We ran GGA-PBEsol on GaAlSSe2 in Cc (-4.5% biaxial strain in the (001) plane) and found that its minimum optical phonon frequency ω_min at the Γ point (imaginary modes negative) is 59.95 1/cm.
We ran r²SCAN on Hg₂AgBSe₄ in I4̄ (-0.8% (001) biaxial strain) and found that its minimum optical phonon frequency ω_min at the Γ point (imaginary modes negative) is 12.26 1/cm.
When Cd2Zn3S2Se3 in Imm2 is calculated with r²SCAN, the minimum optical phonon frequency ω_min at the Γ point (imaginary modes negative) is 34.52 1/cm, the average high-frequency dielectric constant is 6.130 and the long-wavelength refractive index n∞ averaged over polarisation directions is 2.476.
When B3As2Sb in Imm2 (+2.4% biaxial strain in the (010) plane, other dimensions held) is calculated with GGA-PBEsol, the minimum optical phonon frequency ω_min at the Γ point (imaginary modes negative) is 138.4 1/cm.